Computed values

wurtzite AlN, Li_Al-Li_Al | PBE0 (remark: Li_Al–Li_Al(-4) may not be converged; Li_Al–Li_Al can rearrange into a lower defect) | pairing energy (positive = bound) for Li_Al^{2-} + Li_Al^{2-} → (Li_Al-Li_Al)^{4-} -2.31 eV